Computed values

Crystal & Space group & Case & Method & Remark & Result \\
\hline
rhombohedral CHfTi & R3m, No. 160 & (11-20)-oriented surface, 7.9 Å film & LDA & - & work function 3.37 eV \\
tetragonal AgCuO & P4$_{3}$22, No. 95 & (100)-oriented surface, 13.2 Å film & optB88-vdW & - & surface energy 0.98 J/m² \\
In & I4/mmm & Ge substituting for In, 1 in 27 & PBE & doubtful: it includes the strain energy of another functional's geometry & substitution energy 0.47 eV \\
chalcopyrite AISe & I-42d, No. 122 & neutral point defect Cu$_{\mathrm{i}}$, 32-atom cell, from the pure elements & SevenNet-l3i5 (machine-learned potential) & - & formation energy 0.85 eV \\